Simulation summary

Crystal & Symmetry & Case & Functional & Remark & Peak thermoelectric power factor per relaxation time at room temperature [×10¹⁰ W/(m K² s)] & Peak thermoelectric power factor per relaxation time at 600 K [×10¹⁰ W/(m K² s)] & Peak thermoelectric power factor per relaxation time at 900 K [×10¹⁰ W/(m K² s)] \\
\hline
Rb2Se3 & Cmc21 & electrons & r2SCAN+SOC & The undoped crystal's own electrons and holes change the coefficient by 10 μV/K or more up to 10¹⁸ per cm³ at 900 K, and the second set's often at heavier doping and lower temperature too. Those values hang on the gap, and on giving electrons and holes the same relaxation time. r2SCAN usually makes a gap too narrow. HSE06 gives these bands a gap of 1.55 eV & 6.3 & 17 & 26 \\